| crystal | space group | case | functional | remark | hafnium-177 hyperfine interaction tensor eigenvalue closest to zero [MHz] | principal component of A(¹⁷⁷Hf) with the second-largest magnitude [MHz] | ¹⁷⁷Hf HFC principal value Aii (greatest in magnitude) [MHz] |
|---|---|---|---|---|---|---|---|
| monoclinic HfO2 | P21/c | F on O's site next to interstitial H, charge -1, spin 1/2, on the O site with 3 Hf at a mean 2.08 Å, about C1 symmetry, nucleus: Hf with 7 O at 2.05 to 2.26 Å, 3.41 Å from the atom with the most spin | HSE06 | hardly checked against measurements for such a metal; this charge is never the stable one; the orbital term is left out, and may be large; the isotropic part lacks core polarization | 24.5 | 25.8 | 26.7 |